## BaCaGa2Bi2 (space group P2/m), [100] axis strained uniaxially by -1.2%
GGA-PBEsol results
lattice constant a: 4.490 Å
lattice constant b: 4.460 Å
lattice constant c: 9.025 Å
density: 6.756 g/cm³
mean distance to the nearest neighbour: 2.880 Å
shortest distance from Ba to its first shell of neighbours: 3.648 Å

## MnNiF4 (space group P4/nbm)
GGA-PBEsol results
lattice constant a: 5.091 Å
lattice constant c: 5.109 Å
density: 4.756 g/cm³
mean distance to the nearest neighbour: 1.981 Å

## ε-titanium hydride (space group I4/mmm)
GGA-PBEsol results
lattice constant a: 3.176 Å
lattice constant c: 4.139 Å
density: 3.967 g/cm³
mean distance to the nearest neighbour: 1.895 Å
lab value: a = 4.44 Å (ε, face-centred tetragonal, face-centred tetragonal cell, cathodically formed hydride layer), density 3.9 g/cm³ (tetragonal)

## lanthanum yttrium oxide (space group P3m1), [0001] axis strained uniaxially by +1%
GGA-PBEsol results
lattice constant a: 3.771 Å
lattice constant c: 17.87 Å
density: 6.243 g/cm³
mean distance to the nearest neighbour: 2.332 Å
shortest distance from Y to its first shell of neighbours: 2.224 Å
longest distance from Y to its first shell of neighbours: 2.557 Å

## KCuH2O2 (space group C2), pressure: 10 GPa
GGA-PBEsol results
lattice constant a: 6.721 Å
lattice constant b: 5.238 Å
lattice constant c: 3.461 Å
density: 3.784 g/cm³
mean distance to the nearest neighbour: 1.392 Å
change in volume: -27.38 %

## FeNi7 (space group Cmmm)
GGA-PBEsol results
lattice constant a: 4.914 Å
lattice constant b: 6.938 Å
lattice constant c: 4.915 Å
density: 9.249 g/cm³
mean distance to the nearest neighbour: 2.453 Å
shortest distance from Fe to its first shell of neighbours: 2.457 Å

## NaNiZrO4 (space group Imma)
PBE+U results
lattice constant a: 6.070 Å
lattice constant b: 6.427 Å
lattice constant c: 9.259 Å

## In3AsSb2 (space group Imm2), -0.75% uniaxial strain along [100]
GGA-PBE results
lattice constant a: 4.563 Å
lattice constant b: 13.77 Å
lattice constant c: 6.489 Å
density: 5.398 g/cm³
mean distance to the nearest neighbour: 2.745 Å
shortest distance from In to its first shell of neighbours: 2.684 Å